DFT results

| formula | case | method | remark | reaction threshold energy from thermochemistry at 0 K [eV] |
|---|---|---|---|---|
| the gas-phase dissociative ionization e⁻ + CoCl(CO)3 → CoCl(CO)2 + CO⁺ + 2 e⁻ | - | PBE0-D3(BJ)//ωB97X-D3(BJ) | not checked against measurements; a ground state's spin is unsure | 14.95 |
| gas-phase ion-pair formation e⁻ + Ti(NH2)2(NMe2) → Ti(NH2)2⁺ + NMe2⁻ + e⁻ | - | r²SCAN-D4//ωB97X-D3(BJ) | not checked against measurements | 9.47 |
| electron-attachment-induced fragmentation of an isolated (CuI)2 cluster into CuI⁻ and CuI | - | r²SCAN-D4//ωB97X-D3(BJ) | not checked against measurements | 1.00 |
| gas-phase dissociative ionization e⁻ + PdMe → Pd + CH3⁺ + 2 e⁻ | - | CCSD(T)//ωB97X-D3(BJ) | not checked against measurements | 11.71 |
| the gas-phase dissociative electron attachment e⁻ + HfCl2(OEt) → HfCl2⁻ + OEt | - | ωB97M-V//ωB97X-D3(BJ) | not checked against measurements; a structure keeps a stray imaginary mode | 3.82 |
| formation of rearranged SiH3O⁺ from Si(OSiH3) by electron impact in the gas phase (other products: Si + 2e⁻) | - | PBE0-D3(BJ)//ωB97X-D3(BJ) | not checked against measurements | 11.35 |
| gas-phase dissociative ionization e⁻ + AsMe2(NCO) → AsMe(NCO)⁺ + CH3 + 2 e⁻ | - | B2GP-PLYP-D3(BJ)//ωB97X-D3(BJ) | not checked against measurements | 10.58 |
| gas-phase dissociative ionization e⁻ + MgH(vinyl) → MgH + C2H3⁺ + 2 e⁻ | - | r²SCAN-D4//ωB97X-D3(BJ) | not checked against measurements | 11.52 |
| dissociative attachment process e + Zr(SiH3)Cl3 → Cl + Zr(SiH3)Cl2⁻ in the gas phase | - | PBE0-D3(BJ)//ωB97X-D3(BJ) | not checked against measurements | 3.29 |
| the gas-phase dissociative ionization e⁻ + Zr(SiH3)4 → Zr(SiH3)3 + SiH3⁺ + 2 e⁻ | - | ωB97M-V//ωB97X-D3(BJ) | not checked against measurements | 10.26 |
| gas-phase dissociative electron attachment e⁻ + Ru(C4H6)(CO) → Ru(CO)⁻ + 1,3-C4H6 | ligand: butadiene | ωB97M-V//ωB97X-D3(BJ) | not checked against measurements | 1.55 |
| dissociative electron attachment to gas-phase Ir(SiH3)(CO)4 producing Ir(SiH3)(CO)3⁻ and CO | - | r²SCAN-D4//ωB97X-D3(BJ) | not checked against measurements | -0.84 |
| formation of the CF3CFC(O)CF(CF3)2⁺/F⁻ ion pair (cation rearranged) in electron collisions with free C6F12O molecules | parent molecule: perfluoro(2-methyl-3-pentanone) | r²SCAN-D4//ωB97X-D3(BJ) | not checked against measurements | 10.43 |
| gas-phase dissociative ionization e⁻ + GeMe(SiH3) → GeMe + SiH3⁺ + 2 e⁻ | - | r²SCAN-D4//ωB97X-D3(BJ) | not checked against measurements | 10.60 |
| La(SiH3)2⁻ (rearranged structure) + SiH3 product channel of electron attachment to La(SiH3)3 in the gas phase | - | r²SCAN-D4//ωB97X-D3(BJ) | not checked against measurements | 0.82 |
| the gas-phase dissociative electron attachment e⁻ + Mo(NtBu)(OH) → Mo(NtBu)⁻ + OH | - | ωB97M-V//ωB97X-D3(BJ) | not checked against measurements | 4.23 |
| process WSF2(g) + e⁻ → WF2(g) + S⁺(g) + 2e⁻ | - | B2GP-PLYP-D3(BJ)//ωB97X-D3(BJ) | not checked against measurements; a ground state's spin is unsure | 15.74 |
| dissociative attachment process e + MoF(NH2) → F + Mo(NH2)⁻ in the gas phase | - | CCSD(T)//ωB97X-D3(BJ) | not checked against measurements | 4.94 |
| the gas-phase dissociative ionization e⁻ + RuH2F2 → RuHF2⁺ + H + 2 e⁻ | - | PBE0-D3(BJ)//ωB97X-D3(BJ) | not checked against measurements | 12.86 |
| the gas-phase dissociative electron attachment e⁻ + Co(SiH3) → Co⁻ + SiH3 | - | B2GP-PLYP-D3(BJ)//ωB97X-D3(BJ) | not checked against measurements | 1.64 |
| process P(O)H2(g) + e⁻ → PH2(g) + O⁺(g) + 2e⁻ | - | B2GP-PLYP-D3(BJ)//ωB97X-D3(BJ) | not checked against measurements | 18.23 |
| gas-phase ion-pair formation e⁻ + WO2(OiPr)2 → WO2(OiPr)⁻ + OiPr⁺ (rearranged) + e⁻ | - | PBE0-D3(BJ)//ωB97X-D3(BJ) | not checked against measurements | 8.42 |
| the gas-phase dissociative electron attachment e⁻ + BCl(OEt) → BCl⁻ + OEt | - | CCSD(T)//ωB97X-D3(BJ) | not checked against measurements; a structure keeps a stray imaginary mode | 4.16 |
| gas-phase dissociative electron attachment e⁻ + SnH3(NEt2) → SnH3⁻ + NEt2 | - | PBE0-D3(BJ)//ωB97X-D3(BJ) | not checked against measurements | 0.54 |
| gas-phase electron collision with CH2=CF that yields a singly charged atomic fluorine cation, neutral CH2C and 2 free electrons | parent molecule: 1-fluorovinyl radical | CCSD(T)//ωB97X-D3(BJ) | not checked against measurements | 21.16 |
| formation of the CFI⁺/I⁻ ion pair in electron collisions with free CFI2 molecules | - | r²SCAN-D4//ωB97X-D3(BJ) | not checked against measurements | 7.74 |
| gas-phase dissociative electron attachment e⁻ + Mg(NEtMe)(OH) → Mg(NEtMe)⁻ + OH | - | CCSD(T)//ωB97X-D3(BJ) | not checked against measurements | 3.61 |
| formation of the CF3OCF2⁺/F⁻ ion pair in electron collisions with free CF3OCF3 molecules | parent molecule: bis(trifluoromethyl) ether | B2GP-PLYP-D3(BJ)//ωB97X-D3(BJ) | not checked against measurements | 10.06 |
| gas-phase dissociative electron attachment e⁻ + AlMe2(nPr) → AlMe(nPr) + CH3⁻ | - | r²SCAN-D4//ωB97X-D3(BJ) | not checked against measurements | 3.39 |
| the gas-phase dissociative ionization e⁻ + ScCl2 → ScCl⁺ + Cl + 2 e⁻ | - | r²SCAN-D4//ωB97X-D3(BJ) | not checked against measurements | 11.58 |
| gas-phase dissociative ionization e⁻ + SiMe2I2 → SiMeI2 + CH3⁺ + 2 e⁻ | - | PBE0-D3(BJ)//ωB97X-D3(BJ) | not checked against measurements | 13.62 |
| the gas-phase ion-pair formation e⁻ + ZnHEt → ZnEt⁺ + H⁻ + e⁻ | - | ωB97M-V//ωB97X-D3(BJ) | not checked against measurements | 9.56 |